Calculated properties

| formula | space group | system | theory | remark | result |
|---|---|---|---|---|---|
| TaAuPtPd | I-4m2 | - | SevenNet-0 (machine-learned potential) | - | incompressibility 241 GPa |
| ordered Ta<sub>0.5</sub>Nb<sub>0.5</sub>PtPd<sub>4</sub> | C2/m | +4.5% uniaxial strain along [100] | r²SCAN | - | lattice constant a 8.224 Å; unit-cell edge length b 7.835 Å; length of lattice vector c 6.117 Å; density ρ 13.56 g/cc; average nearest-neighbor distance ⟨d<sub>NN</sub>⟩ 2.707 Å; min. Pt–1NN distance 2.699 Å |
| BaMg<sub>2</sub>As<sub>2</sub>O<sub>8</sub> | R-3 | at 3 GPa | GGA-PBEsol | - | mean atomic volume 12.3 Å3/atom |
| ordered ZnSn<sub>0.5</sub>Ge<sub>0.5</sub>N<sub>2</sub> | I-4 | - | GGA-PBEsol | without LO-TO splitting | highest optical phonon frequency at Γ 698 cm^-1 |